Calculated properties

the gas-phase reaction [InCl2I]2 → 2 InCl2I was studied in ωB97M(2)//PBE0-D3(BJ), where its reaction enthalpy for dissociation at 298 K equals 125.8 kJ mol⁻¹.

a shorted KNbO3-based FeCAP (P4mm phase, (001) orientation) with Al(001) electrodes (17 cation planes thick, ending in NbO2, fcc Al strained to fit the film, abrupt single-domain model) was studied in r2SCAN+rVV10 (remark: not checked against measurements), where its lower principal misfit strain in the electrode fitted to the film (+ tensile, − compressive) equals -0.4 % and its principal strain ε_max of the electrode constrained to the film lattice (negative if compressive) equals -0.4 %.

The reaction N(g) → N(surface) on N-adsorbed Ni(100) (θ = 12.5 N/nm², initially adsorbate-free surface) (periodic surface cell, 0.96 nm² in area) was studied in r2SCAN+rVV10 (remark: this method missed its lab check; a lower structure may exist; a rebuilt layer, which a real surface needn't reach; its electronic state is in doubt; the slab may be too thin), where its average reaction energy from zero to this coverage equals -5.32 eV.

3C-SiC (F-43m) containing 1.8×10²¹ cm⁻³ of substitutional P_Si (3.7% of the Si sublattice) (non-SOC calculation, ordered array of neutral impurities, host at its undoped r2SCAN lattice constants) was studied in TASK on r2SCAN geometries (remark: not checked against measurements), where its zone-folding-corrected Fermi velocity ratio v_F(doped)/v_F(undoped band) equals 0.99, its Bloch spectral weight of the unfolded band at the Fermi level E_F equals 98 %, its relative P weight in the band's Fermi-surface states equals 6.2 % and its percentage contribution of the replaced atom to the undoped band at the Fermi level equals 2.6 %.

Within r²SCAN, AlPb3Zr5 (P63/mcm) (after r2SCAN structural relaxation) is found to have an average carrier speed at the Fermi level of 3.39 ×10⁵ m/s.

Within ωB97M-V//ωB97X-D3(BJ), gaseous GeF4(NHMe2) (name: (dimethylamine)tetrafluorogermanium) is found to have a Ge 4s component of the MO hosting the attached electron after dissociation of the anion of 38 %, a F 2p component of the MO hosting the attached electron after dissociation of the anion of 35 %, a Ge 4p component of the MO hosting the attached electron after dissociation of the anion of 21 %, a proportion of the fragmented anion's extra-electron orbital not accounted for by shells occupied in the isolated atoms of 5 % and an RMS radius of the excess-electron orbital in the fragmented anion of 1.7 Å.

Within rev-vdW-DF2, the reaction Ti(CH3CH(CH3)O)3(NH)* → Ti(CH3CH(CH3)O)3* + NH* on N/Ti-terminated TiN(100) (remark: this method puts whole depositions too far uphill) is found to have a ΔE_r (each adsorbed species calculated separately) of 1.85 eV.

gaseous GaEtCl (name: chloro(ethyl)gallium) was studied in ωB97M-V//ωB97X-D3(BJ), where its gallium 4p content of the orbital vacated by vertical electron removal equals 28 %, its gallium 4s content of the orbital vacated by vertical electron removal equals 27 %, its carbon 2p content of the orbital vacated by vertical electron removal equals 20 %, its chlorine 3p content of the orbital vacated by vertical electron removal equals 11 %, its share of the vertical-ionization hole orbital not accounted for by the isolated atoms' occupied shells equals 7 % and its √⟨r²⟩ of the orbital emptied upon vertical ionization equals 2.0 Å.

Within HSE06 (relaxed in HSE06), interstitial hydrogen in amorphous indium gallium zinc oxide (In:Ga:Zn = 1:3:2) (site average, E_F at the conduction-band edge, referenced to ½H2) (remark: a learned potential made the glass; not checked against measurements; some of its traps are shallow in r2SCAN, and may ionise in a larger cell) is found to have an energy required to form the defect in charge state -1 of 0.46 eV.

Within vdW-DF2, WCp2H2 adsorbed on bare Cu(111) (molecular adsorbate, areal density 1.14 nm⁻²) (remark: the same calculation in r2SCAN+rVV10 missed its lab check) is found to have a ΔE_ads (negative means binding) of -0.75 eV.

The band of the bend of SiH bonded to three Si (8 modes per cell) on Si(100)-(2×1) with 0.5 ML OH and 0.5 ML H (one of each on every dimer, OH all on one side of the row) (computational cell 1.2 nm² in area) was studied in GGA-PBEsol, where its intensity-weighted centroid of the harmonic frequencies equals 576 1/cm.

V on Si's site in MoSi2 (I4/mmm) was studied in LAK + defect scattering theory (remark: not checked against measurements; only the initial slope, as a whole at.% may add far less; may not be converged with the cell's size), where its direction-averaged residual resistivity per atomic percent in the dilute limit equals 46.2 μΩ cm per at.%.

NiAl (Pm-3m) (under a constant hydrostatic pressure of 8 GPa, in shear on (110) along [001], other stresses relaxed, stress and strain counted from the hydrostatic state) was studied in r²SCAN, where its enthalpy per atom relative to the unsheared state at a shear strain of 1.4% equals 1.0 meV/atom, its enthalpy per atom relative to the unsheared state at a shear strain of 3.5% equals 6.5 meV/atom, its enthalpy per atom relative to the unsheared state at a shear strain of 7% equals 25.7 meV/atom, its enthalpy per atom relative to the unsheared state at a shear strain of 10.5% equals 56.5 meV/atom, its enthalpy per atom relative to the unsheared state at a shear strain of 14% equals 96.9 meV/atom and its enthalpy per atom relative to the unsheared state at a shear strain of 17.5% equals 144.8 meV/atom.

the aqueous deprotonation reaction [Zn(HSO4)(H2O)5]⁺ → [Zn(SO4)(H2O)5] + H⁺ (ligand, in any protonation state: sulfate) was studied in r2SCAN-D4/SMD//B3LYP-D4 with 12 explicit outer waters (remark: the same calculation in ωB97M-V/SMD missed its lab check; the method's mean absolute error on like measurements is 2.6 log units), where its −log₁₀ K_a (T = 25 °C) equals -2.3.

BO adsorbate on NiSi2(111), Si-terminated was studied in optB88-vdW//rev-vdW-DF2 (remark: the same calculation in rev-vdW-DF2 missed its lab check), where its E_f [BH3(g)/H2O(g)/H2(g) reference] equals -1.35 eV.

aqueous [Cu(C3H6NO2)(H2O)] (T-shaped, singlet, ligand bound by 1 amine N and 1 carboxyl O; ligand, in any protonation state: β-alaninate) was studied in ωB97M-V/SMD//B3LYP-D4 with no outer waters, where its ligand amine N–Cu Wiberg bond order equals 0.26, its Wiberg bond order of the Cu–O(carboxyl) bond equals 0.07 and its Cu–O(H2O) WBI equals 0.17.

rutile TiO2 with 1 Al for Ti and 1 interstitial H in 8 formula units (lowest arrangement found, (101) film clamped to the lattice of RuO2, space group P1, the ideal rutile cell's axes, single domain at 0 K and fixed strain) was studied in LDA (remark: the same calculation in r2SCAN+rVV10 missed its lab check; for one orientation of the dopants; undoped rutile TiO2 comes out much too soft), where its smallest eigenvalue of the static dielectric tensor equals 64.8, its middle principal value of the diagonalised static permittivity tensor equals 110 and its maximum principal static relative permittivity equals 120.

the reaction Ru(EtCp)(dmpd)* + O* → Ru(cyclo[C(CH2CH2)CHCHCHCH])(dmpd)* + OH* on Ru(10-11) (dmpd: 2,4-dimethylpentadienyl) was studied in optB88-vdW//rev-vdW-DF2 (remark: this method puts whole depositions too far uphill), where its ΔE_r (each adsorbed species calculated separately) equals -2.74 eV.

Within r2SCAN ΔSCF on r2SCAN+rVV10 geometries, an F atom (bonded to Hf of the surface; F-surface Hf 2.03 Å) of reacted NF3 (split into NO (with O from the slab, with no bond to the surface) and 3 × F (on Hf)) on bare monoclinic HfO2(-111) (coverage 0.76 per nm²) (remark: its lab check passed, but had no case like this; other products may be lower) is found to have a F 1s binding energy (referenced to the vacuum level of the adsorbate-free surface, calibrated to one measured line) of 689.16 eV.

Within transition-state theory on ωB97M-V//r2SCAN+rVV10, the reaction N-H* + Hf(NMe2)4 → N-Hf(NMe2)3* + HNMe2 (Hf(NMe2)4 = tetrakis(dimethylamido)hafnium) on amorphous Si3N4 bearing 4.3 fluorine atoms and 4.3 NH groups per square nanometer (1.16 nm² slab cell, gas phase at 10 Pa) (remark: r2SCAN+rVV10 missed its lab check on sticking probabilities; crowded by its periodic images; its edge-sharing tetrahedra may be unusually reactive; one patch of a glass that a learned potential made; the slab has a lower form; with estimated vibrations) is found to have a log₁₀ of the net reaction rate per surface site (s⁻¹) at 150 °C, side reactions ignored of 3.6, a log₁₀ of the net reaction rate per surface site (s⁻¹) at 250 °C, side reactions ignored of 1.8, a log₁₀ of the net reaction rate per surface site (s⁻¹) at 350 °C, side reactions ignored of 0.6 and a log₁₀ of the net reaction rate per surface site (s⁻¹) at 450 °C, side reactions ignored of -0.3.

Within ωB97M-V without VV10//ωB97X-D3(BJ), gaseous MoCl(NMe2) (name: chloro(dimethylamido)molybdenum) (remark: not checked against measurements) is found to have an electronic contribution to the mean static polarizability of 15.0 Å3.

Within optB88-vdW//rev-vdW-DF2, the reaction SiC* → C* + Si* on Al-terminated γ-TiAl(110) (remark: the same calculation in rev-vdW-DF2 missed its lab check) is found to have an activation energy from the adsorbed reactant of 0.66 eV.

Within RPBE//rev-vdW-DF2, Al(CH3CH(CH2)CH3)2F adsorbed on Al/Co-terminated CoAl(110) (remark: the same calculation in rev-vdW-DF2 missed its lab check; some starts fell apart, so it may be short-lived) is found to have a binding energy to the surface (negative if bound) of -0.15 eV and a formation energy relative to Al(s), CH4(g), HF(g) and H2(g) of 4.89 eV.

Within GGA-PBEsol, layered hexagonal (held flat) AlN with Ca on 8.33% of the cation sites and Ge on 8.33% of the cation sites (stress-free, one quasi-random Al40Ca4Ge4N48 cell) (remark: not checked against measurements) is found to have an a-axis lattice constant of 3.363 Å and a unit-cell parameter c of 4.224 Å.